At the r²SCAN+rVV10 level, a free-standing (111) film of 10 cation layers cut from polar orthorhombic (Pca21) ZrO2 (polar axis c, with 1 × (F⁻ added on the positive face and O replaced by F on the negative face) per 46 Å² cell) (remark: not checked against measurements) shows a mean cation Bader charge in cation layer 7 (counted from the polarization's positive face) of 2.68 e, a mean cation Bader charge in cation layer 8 (counted from the polarization's positive face) of 2.68 e, a mean cation Bader charge in cation layer 9 (counted from the polarization's positive face) of 2.68 e and a mean cation Bader charge in cation layer 10 (counted from the polarization's positive face) of 2.66 e.
At the r²SCAN+rVV10 level, a freestanding HfO2 membrane with (110) faces and 16 cation layers, derived from the monoclinic P21/c polymorph (clean slab) (remark: not checked against measurements) shows a mean cation Bader charge in cation layer 7 (counted from the surface, mean of both faces) of 2.65 e and a mean cation Bader charge in cation layer 8 (counted from the surface, mean of both faces) of 2.65 e.
At the r²SCAN+rVV10 level, a freestanding rutile-type SnO2 (P42/mnm) nanosheet with (001) faces and a thickness of 16 cation layers (clean slab) (remark: not checked against measurements) shows a mean cation Bader charge in cation layer 7 (counted from the surface, mean of both faces) of 2.60 e and a mean cation Bader charge in cation layer 8 (counted from the surface, mean of both faces) of 2.60 e.
According to r²SCAN+rVV10, an unsupported (110) nanosheet of 10 cation layers taken from cubic rock-salt MgO (Fm-3m) (2×2 cell of area 50 Å², 2 O on each side replaced one-for-one with NH) (remark: not checked against measurements; sensitive to the arrangement of H) has a mean cation Bader charge in cation layer 7 (counted from the face with the higher vacuum level) of 1.67 e, a mean cation Bader charge in cation layer 8 (counted from the face with the higher vacuum level) of 1.67 e, a mean cation Bader charge in cation layer 9 (counted from the face with the higher vacuum level) of 1.66 e and a mean cation Bader charge in cation layer 10 (counted from the face with the higher vacuum level) of 1.63 e.